DFT results

## gas-phase reaction Si(CH3)2(N(CH3)2)2 + Si(OH)(CH3)(OSiH3)2 → Si(CH3)(OSiH3)2(OSi(CH3)2(N(CH3)2)) + HN(CH3)2, second reactant: a molecular model of a silanol beside a methyl; surface modeled: a low-k organosilicate
PW6B95-D3(BJ)//ωB97X-D3(BJ) results
remark: not checked against measurements; part of the path wasn't followed, so the barrier may be higher
298 K activation enthalpy for the singlet channel measured from the separated-reactant asymptote: 22.9 kJ mol⁻¹

## amorphous InGaZnO4 of low density (4.75 g/cm³), Ga atom (bonded to 4 O; 4.00 Å from the defect) at an O vacancy holding one H (charge +1; as H on metal; the missing O was bonded to 3 In; nearest metals In at 2.0 Å, In at 2.2 Å, In at 2.3 Å, Ga at 3.2 Å and Zn at 3.6 Å)
LAK on r2SCAN geometries results
remark: such values missed their lab check; a learned potential made the glass
⁷¹Ga quadrupole coupling constant (C_Q): 11.3 MHz

## sodium- and indium-codoped wurtzite ZnO, with 8.33% and 8.33% of cation sites occupied, respectively, stress-free, Zn40Na4In4O48 SQS supercell, one configuration, monodomain
DFT-LDA results
remark: the same calculation in r2SCAN+rVV10 missed its lab check; the gap is narrow, which makes responses unsure
piezoelectric coefficient d33: 16.4 pm/V
piezoelectric coefficient d31: -7.8 pm/V
piezoelectric coefficient d15: -15.3 pm/V
clamped-film piezoelectric coefficient d33,f along c: 7.40 pm/V

## hydrogenated amorphous silicon carbonitride (SiCN:H) with 39% H (modelled as Si36N22C28H54), one Kr atom, at one cell's bottleneck, centred 1.69 Å from the nearest atom of the undisturbed glass, closest contact Kr to H 2.72 Å
r2SCAN+rVV10 results
remark: not checked against measurements; the glass is a bond-switching model
bottleneck energy of the easiest permeation path through the glass, relative to the permeant in vacuum: 0.30 eV
diffusion barrier (highest point on the lowest-barrier path through the glass, relative to the lowest-energy site): 0.60 eV
ZPE correction to the permeation barrier: 0.01 eV

## zinc-blende GaSb, Sn_Sb, at the chemical-potential limit giving the lowest formation energy, Δμ(Sn) = 0 eV, Δμ(Sb) = -0.42 eV (elemental references)
r2SCAN+rVV10 with HSE06 band edges + a hydrogenic model with r2SCAN's band mass results
remark: an unsure finite-size correction; not checked against measurements
E_form at the VBM (q = 0): 0.55 eV

## reaction Ni(acac)2* → Ni(CH3C(O)CC(CH3)O)(acac)* + H* on Al/Ni-terminated NiAl(110), acac: acetylacetonate
rev-vdW-DF2 results
remark: this method missed its lab check; a much lower path may exist
activation barrier relative to the adsorbed reactant: 1.79 eV
transition-state energy referenced to the vapour-phase reactant: 0.02 eV

## cyclic C(CH2CH3)CH2CH2CH2CH adsorbed on Si-terminated CoSi2(111)
optB88-vdW//rev-vdW-DF2 results
remark: the same calculation in rev-vdW-DF2 missed its lab check on binding energies
ΔG_ads (harmonic approximation, 200 °C, 10 Pa): 0.44 eV
ΔG_ads (harmonic approximation, 300 °C, 10 Pa): 0.69 eV
ΔG_ads (harmonic approximation, 400 °C, 10 Pa): 0.94 eV

## amorphous Al2O3 with 7.2 OH per nm², reaction O-[C6H15Si]* + MoO2Cl2 → O-MoOCl2(O[C6H15Si])* at a full inhibitor layer of butyl(dimethylamino)dimethylsilane (bound by SiMe2(nBu)(NMe2) + H* → SiC6H15* + C2H7N; 2.7 per nm²), less one molecule per cell,, 1.11 nm² cell
rev-vdW-DF2//r2SCAN+rVV10 results
remark: not checked against measurements; an unconfirmed saddle; one patch of a glass that a learned potential made; the reference layer relaxed to a lower form; the slab has a lower form
apparent activation energy relative to the separated reactants: 0.38 eV
activation energy E_a referenced to the adsorbed state: 1.12 eV

## monoclinic ZrO2, v_Zr-H_i complex, charge state -3
r2SCAN meta-GGA results
Bader partial charge q on one oxygen atom lying 1.5 Å from the defect center: -1.35 e
Bader partial charge q on one oxygen atom lying 1.9 Å from the defect center: -1.24 e
Bader partial charge q on one oxygen atom lying 2.3 Å from the defect center: -1.23 e
Bader partial charge q on one oxygen atom lying 2.6 Å from the defect center: -1.30 e
Bader partial charge q on one oxygen atom lying 2.7 Å from the defect center: -1.28 e
Bader partial charge q on one oxygen atom lying 2.8 Å from the defect center: -1.30 e

## 3C-SiC [F-43m], v_Si, 3C polytype, charge +1, spin 1/2, about C2v symmetry, nucleus: Si with 4 C at 1.87 to 1.90 Å, 3.72 Å from the atom with the most spin, mean of 2 alike
PBEsol on HSE06 geometries results
remark: a lower, rearranged state exists; the state is in doubt; may be spin-contaminated; the isotropic part lacks core polarization
isotropic part of the ²⁹Si hyperfine tensor: -3.17 MHz
b(²⁹Si) (A∥ = a + 2b): -0.41 MHz

## gaseous CrO2(NH2)2⁻, doublet, anion of: diamidodioxochromium
ωB97X-D3(BJ) results
ZPVE: 1.550 eV

## uncovered W(110) surface, reaction BCl3 → BCl2* + Cl* (dissociative adsorption), surface supercell of 1.13 nm²
r2SCAN+rVV10 results
TS bond length of the B–Cl bond that is cleaved: 2.22 angstrom
lower bound on the imaginary frequency of the transition state: 273 1/cm